Q: What does DFT (r2SCAN) give for B_Si at the a-Ti0.50Si0.50/Si contact (plane 3, site 1, 4 Si neighbours, sample 23)?
A: The extra volume due to the impurity atom is -10.5 Å3, the residual energy E_res after removing the dopant is 0.00012 eV and the magnitude of the residual volume change after removing the dopant is 0.077 Å3.